Calculated properties

LAK on r2SCAN geometries gives a Zn atom (bonded to 4 O; to 5 O without the defect; 2.52 Å from the defect) at interstitial H (charge -1; as a hydroxyl; nearest metals Zn at 2.0 Å, Zn at 2.3 Å, Zn at 2.5 Å, Zn at 2.5 Å and Zn at 2.8 Å) in amorphous In-Zn-O with In:Zn = 1:5 (remark: such values missed their lab check; a learned potential made the glass; it may ionize in a larger cell; metals trap two of the electrons, and in HSE06 such forms are almost never as stable as charge +1) a C_Q(⁶⁷Zn) of 23.2 MHz. HSE06 on r2SCAN geometries predicts that a Zn atom (bonded to 4 O; 2.55 Å from the defect) at an O vacancy with one H 2.2 Å away (charge -1; as H on metal; the missing O was bonded to 1 In, 1 Ga and 1 Zn; the metals nearest to the vacant site are In at 1.6 Å, Ga at 1.7 Å, Zn at 2.5 Å, Zn at 2.7 Å and Ga at 3.7 Å) in am-InGaZnO4 (remark: such values missed their lab check; a learned potential made the glass; metals trap two of the electrons, and in HSE06 such forms are almost never as stable as charge +1) has a C_Q(⁶⁷Zn) of 35.2 MHz. DFT-r2SCAN predicts that a Zn atom (with a share of the trapped electrons; neighbours O at 2.01, 2.04 and 2.04 Å; nearest metal Zn at 2.45 Å; 1.74 Å from the defect) at an O vacancy holding one H (charge -1; as H on metal; the missing O was bonded to 4 Zn; nearest metals Zn at 1.7 Å, Zn at 1.7 Å, Zn at 1.9 Å, Zn at 2.3 Å and Zn at 3.2 Å) in amorphous In-Zn-O with In:Zn = 1:2 (remark: such values missed their lab check; a learned potential made the glass; it may ionize in a larger cell; metals trap two of the electrons, and in HSE06 such forms are almost never as stable as charge +1) has a C_Q(⁶⁷Zn) of -11.8 MHz and an electric field gradient asymmetry parameter of 0.39. LAK on r2SCAN geometries gives a Zn atom (bonded to 4 O; 2.79 Å from the defect) at an O vacancy holding one H (charge -1; as H on metal; the missing O was bonded to 1 In and 2 Ga; nearest metals In at 1.8 Å, Ga at 1.8 Å, Ga at 2.4 Å, Zn at 2.8 Å and In at 2.9 Å) in amorphous indium gallium zinc oxide with an atomic ratio of In:Ga:Zn = 2:3:1 (remark: such values missed their lab check; a learned potential made the glass; metals trap two of the electrons, and in HSE06 such forms are almost never as stable as charge +1) a C_Q(⁶⁷Zn) of 21.7 MHz.